Formula; Space group; System; Functional; Remark; Highest Γ-point phonon frequency [cm^-1]
GaAlB2P4; Amm2; biaxial ε∥ = -2%, (001) plane; vdW-DF2; without LO-TO splitting; 647